First-principles data

| Compound | Space group | Case | Method | Remark | Result |
|---|---|---|---|---|---|
| hexagonal CaIn4Mg6 | P-6m2 | V(In) (q = 0) center (6-fold site), 33-atom supercell, referenced to the pure elements | DFT-r2SCAN | - | E_form 1.0 eV |
| tetragonal NbNi8 | I4/mmm | - | optB86b-vdW+SOC | - | density of electronic states g(E) within roughly 0.2 eV on either side of the Fermi level 1.282 states/eV per atom; largest atomic spin magnetic moment 0.124 μ_B; magnitude of the largest atomic orbital magnetic moment 0.009 μ_B |
| C14 Mn2Nb | - | V(Nb) (q = 0) center, supercell size: 36 atoms, chemical potential limit: Nb-rich | SCAN | doubtful: it includes the strain energy of another functional's geometry | E_form 2.9 eV |
| orthorhombic Cu2NiO4 | Fddd | - | PBEsol+DMFT | - | largest long-lived d-shell local moment in the paramagnetic state 2.645 μ_B; maximum instantaneous local moment of a d shell 2.737 μ_B |